First-principles data

According to r2SCAN, orthorhombic Cd₂ZnSe₃ (Imm2, no. 44) has an a-axis length of 4.203 angstrom, a unit cell dimension b of 12.67 angstrom, a unit-cell edge length c of 6.004 angstrom, a D_calc of 5.475 g/cm3, an average nearest-neighbor distance of 2.522 angstrom and an average distance between Cd and its 4 nearest neighbours of 2.649 angstrom.
According to r²SCAN+D3(BJ), trigonal AsP (P-3m1, no. 164) (P = 2 GPa) has an a-axis length of 3.411 angstrom, a unit-cell edge length c of 8.232 angstrom, a D_calc of 4.241 g/cm3, an average nearest-neighbor distance of 2.358 angstrom, a shortest bond length from P to its first coordination sphere of 2.358 angstrom and a longest P–X distance (X = first-shell neighbor) of 2.358 angstrom.
According to r2SCAN, PdAgO2 (Pmmm) has an a-axis length of 2.998 angstrom, a unit cell dimension b of 3.355 angstrom, a unit-cell edge length c of 5.420 angstrom, a D_calc of 7.503 g/cm3, an average nearest-neighbor distance of 2.048 angstrom and a shortest bond length from Pd to its first coordination sphere of 2.007 angstrom.
At the r2SCAN level, TiTa2W (Immm) shows an a-axis length of 3.253 angstrom, a unit cell dimension b of 4.626 angstrom, a unit-cell edge length c of 9.127 angstrom, a D_calc of 14.35 g/cm3, an average nearest-neighbor distance of 2.744 angstrom and an average distance between W and its 8 nearest neighbours of 2.772 angstrom.
At the r2SCAN level, tetragonal CsZnTlF₄ (I4mm, no. 107) shows an a-axis length of 4.179 angstrom, a unit-cell edge length c of 14.62 angstrom, a D_calc of 6.226 g/cm3, an average nearest-neighbor distance of 2.260 angstrom, a shortest bond length from Tl to its first coordination sphere of 2.778 angstrom and a longest Tl–X distance (X = first-shell neighbor) of 2.956 angstrom.
According to r2SCAN, hexagonal Y₂O₃ (P-3m1, no. 164) ((0001)-plane biaxial strain: +1.6%) has an a-axis length of 3.714 angstrom, a unit-cell edge length c of 5.743 angstrom, a D_calc of 5.465 g/cm3, an average nearest-neighbor distance of 2.293 angstrom, a shortest bond length from Y to its first coordination sphere of 2.222 angstrom and a longest Y–X distance (X = first-shell neighbor) of 2.579 angstrom. In experiments on unstrained Y2O3 (bcc, Ia-3), the density is 5.03 g/cm³.
According to r2SCAN, Nb4Se3S (P-6m2) (at 5 GPa) has an a-axis length of 6.747 angstrom, a unit-cell edge length c of 3.431 angstrom, a D_calc of 7.865 g/cm3, an average nearest-neighbor distance of 2.533 angstrom, a shortest bond length from Se to its first coordination sphere of 2.616 angstrom and a longest Se–X distance (X = first-shell neighbor) of 2.667 angstrom.
According to r2SCAN, cubic PtAg₃ (Pm-3m, no. 221) ((111)-plane biaxial strain: +1%) has an a-axis length of 4.066 angstrom, a D_calc of 12.82 g/cm3, an average nearest-neighbor distance of 2.857 angstrom, a shortest bond length from Pt to its first coordination sphere of 2.857 angstrom, a longest Pt–X distance (X = first-shell neighbor) of 2.893 angstrom and a strain component in the direction normal to (111) of -0.915 %.